Computed values

Crystal  Symmetry  Theory  Result
tetragonal Sr$_{2}$PdZn$_{7}$  P-4m2, No. 115  r²SCAN  absorption cross section per unit volume of a small sphere in water from 400 to 700 nm 25 μm²/μm³; absorption cross section per unit volume of a small sphere in water from 700 to 1350 nm 3.2 μm²/μm³
monoclinic MgRh$_{2}$Zn$_{8}$  C2/m, No. 12  r²SCAN  (ρλ)_max (worst transport axis) 18.6 ×10⁻¹⁶ Ω m²
triclinic Sr$_{2}$InReN$_{4}$  P-1, No. 2  r²SCAN  C44 32.3 GPa; C55 43.3 GPa; C66 28.6 GPa; C14 -0.3 GPa; C15 -7.4 GPa; C16 3.6 GPa
tetragonal Ba$_{2}$Pt$_{4}$In$_{3}$Sb  P-4m2, No. 115  r²SCAN  density ρ 10.3 g cm⁻³
eta-Ti$_{3}$NiAl$_{2}$N  -  r²SCAN  g(E$_{F}$) 0.30 per eV per atom
RbNa2Ge2Br7  Imm2  r²SCAN+rVV10 shifted to the HSE06 gap  refractive index extrapolated to infinite wavelength 2.23; electronic part of the relative permittivity (ε$_{el}$) 4.97; index of refraction at 589 nm 2.52; birefringence Δn at long wavelengths 0.342; birefringence (λ = 589 nm) 0.615; direct-transition absorption onset at α = 1 × 10⁴ cm⁻¹ 1.89 eV
orthorhombic SrAu$_{3}$Ga$_{3}$  Pmmn, No. 59  r²SCAN  mean atoms-in-molecules (AIM) basin volume for Sr 18.4 Å³; mean atoms-in-molecules (AIM) basin volume for Au 24.9 Å³; mean atoms-in-molecules (AIM) basin volume for Ga 15.8 Å³
tetragonal Ce$_{2}$PuO$_{4}$Te  P4/mmm, No. 123  r²SCAN+U  Te 5p orbital occupancy per atom 4.6; occupied Te 5p band center relative to the Fermi level -2.36 eV
rhombohedral Sc$_{8}$P$_{3}$NSe$_{3}$  R-3m, No. 166  r²SCAN  absorption cross section per unit volume of a small sphere in water from 400 to 700 nm 15 μm²/μm³; absorption cross section per unit volume of a small sphere in water from 700 to 1350 nm 13 μm²/μm³
monoclinic Y$_{3}$Ni$_{2}$Zn$_{4}$  C2/m, No. 12  r²SCAN  width of the hyperbolic region 0.00 eV; average interband contribution to Im(ε) in the 800–2500 nm range 39
Ta4FeGa  P4/mcc  r²SCAN  relative change in magnetic moment per unit volumetric strain, (dM/M)/(dV/V) 2.45; modulus of hydrostatic compression 202 GPa
hexagonal LaRh$_{2}$In  P6$_{3}$/mmc, No. 194  r²SCAN  mean Bader charge on lanthanum atoms 1.46 e; mean Bader charge on rhodium atoms -0.88 e; mean Bader charge on indium atoms 0.30 e
orthorhombic Mg$_{8}$Zn$_{3}$Ga$_{2}$  Cmmm, No. 65  r²SCAN  unscreened intraband plasma energy 5.17 eV; smallest principal value of unscreened ħω_p 4.96 eV; lowest volume plasmon energy E$_{p}$ 11.75 eV; −ε′/ε″ (633 nm) 0.26; solar energy absorption of an opaque layer 30 %; visible light transmittance of a 10 nm film 15 %
monoclinic C$_{8}$H$_{40}$N$_{4}$O$_{16}$P$_{4}$  P2$_{1}$/c, No. 14  r²SCAN+rVV10  mean atoms-in-molecules (AIM) basin volume for C 9.7 Å³; mean atoms-in-molecules (AIM) basin volume for H 4.4 Å³; mean atoms-in-molecules (AIM) basin volume for P 2.8 Å³; mean atoms-in-molecules (AIM) basin volume for O 16.8 Å³; mean atoms-in-molecules (AIM) basin volume for N 10.7 Å³
cubic Ca$_{6}$Ge$_{2}$NF  Fm-3m, No. 225  r²SCAN + spin-orbit coupling  valence-band split-off energy 0.14 eV; valence-band spin splitting Δ$_{v}$ 0.00 meV; spin-splitting coefficient α$_{VB}$ 0.00 eV Å; conduction-band spin splitting 0.00 meV; spin-splitting parameter α of the conduction band 0.00 eV Å
ZnMnSnO4  P4122  r²SCAN+U  elastic shear modulus 52.3 GPa; Young's modulus 141 GPa; Poisson's ratio 0.35; density ρ 5.93 g cm⁻³; modulus of hydrostatic compression 154 GPa; universal anisotropic index 0.59